When an O atom (bonded to 4 In at 2.19 to 2.24 Å) in amorphous In-Ga-Zn oxide (In:Ga:Zn = 3:2:1) (defect-free, quenched sample 7) is calculated with HSE06 on r²SCAN geometries (remark: such values missed their lab check; a learned potential made the glass), the quadrupole coupling C_Q of ¹⁷O is 2.44 MHz.